DFT results

r2SCAN predicts that LiNi2P2 in I4/mmm has a u_rms,∥c(Li, 298 K) of 0.158 Å, a √⟨u_⊥c²⟩ of Li at 298 K of 0.151 Å, a u_rms,∥c(Ni, 298 K) of 0.080 Å, a √⟨u_⊥c²⟩ of Ni at 298 K of 0.080 Å, a u_rms,∥c(P, 298 K) of 0.070 Å and a √⟨u_⊥c²⟩ of P at 298 K of 0.078 Å.